Calculated properties

According to r2SCAN+D3(BJ)-ATM, rock-salt indium monoselenide has a volume of 24.8 Å³/atom.

At the PBE level, GdB6 (Pm-3m) shows a density of 5.301 g/cm³, a mean distance to the nearest neighbour of 1.836 Å, a lattice constant a of 4.113 Å and a mean distance from the Gd site to its 24 nearest neighbours of 3.022 Å. Experimentally, GdB6 (Pm-3m) has a density of 5.31 g/cm³ (nominal MB6, borothermal reduction, pycnometry) and a = 4.112 Å (CaB6 type).

According to PBEsol, Pt4GeSi3 (Pm) (-1.5% uniaxial strain along [010]) has a volume of 15.2 Å³/atom.

According to WC, a sheet of Sb3GaSe4Te2 (+6% biaxial strain in its plane) (remark: doubtful) has an electron affinity of 4.74 eV.

According to PBE, MoNbTe4 (P-6m2, hexagonal) (+3.6% biaxial strain in the (0001) plane, other dimensions held) has a calculated band gap of 0.00 eV.

According to PBEsol, AlGaIn2S6 (P-6m2, hexagonal) has a lattice constant a of 3.960 Å, a lattice constant c of 15.27 Å, a density of 4.152 g/cm³, a mean distance to the nearest neighbour of 2.433 Å, a shortest distance from In to its first shell of neighbours of 2.650 Å and a longest distance from In to its first shell of neighbours of 2.657 Å.

At the SevenNet-0 (machine-learned potential) level, Sn3Se2Te (P-3m1) (+1.5% biaxial strain in the (0001) plane) shows an energy relative to the unstrained cell of 1.619 meV/atom and a mean in-plane stress, positive in tension of 0.575 GPa.

At the MACE-MPA-0+D3(BJ) (machine-learned potential) level, GaIn3Se4 (P3m1, trigonal) (+1% biaxial strain in the (11-20) plane) shows an energy relative to the unstrained cell of 1.071 meV/atom and a mean in-plane stress, positive in tension of 0.580 GPa.

At the PBE level, a sheet of PtPI (+2% biaxial strain in its plane) (remark: doubtful) shows an ionization potential of 4.43 eV.

According to PBE, RbSrLaTeO6 (F-43m) (+1.6% biaxial strain in the (111) plane) (remark: doubtful: the cells may differ in a second way, such as a distortion that only some of them made, so their differences needn't come from the stated change) has a volume of 16.3 Å³/atom.

At the PBE level, Ga3NPSb (Imm2, orthorhombic) shows a density of 5.196 g/cm³, a mean distance to the nearest neighbour of 2.272 Å, a lattice constant a of 3.727 Å, a lattice constant b of 3.901 Å, a lattice constant c of 16.53 Å and a mean distance from the N site to its 4 nearest neighbours of 2.126 Å.

At the WC level, FeCoB2 (I-4m2) (-2.25% biaxial strain in the (001) plane) shows a density of states within about 0.2 eV of the Fermi level of 0.547 states/eV per atom, a spin polarisation near the Fermi level of -41.74 % and a largest spin moment on one atom of 1.488 μB.

At the PBE level, yuanjiangite (AuSn) (at 4 GPa) shows a calculated band gap of 0.00 eV. Experiment gives AuSn (B8_1, P63/mmc) at ambient pressure a band gap of 0 eV (a metal, no gap).

At the PBEsol level, CaTi2GeO6 (Fm-3m) (at 3 GPa) shows a volume of 11.2 Å³/atom.

At the PBEsol level, CsRbAg4I6 (Amm2) (+2.4% uniaxial strain along [010]) shows a lattice constant a of 5.766 Å, a lattice constant b of 11.47 Å, a lattice constant c of 13.84 Å, a density of 5.120 g/cm³, a mean distance to the nearest neighbour of 2.973 Å and a shortest distance from I to its first shell of neighbours of 2.774 Å.

According to RPBE, gold (Im-3m, cubic) (remark: doubtful) has a density of states within about 0.2 eV of the Fermi level of 0.279 states/eV per atom.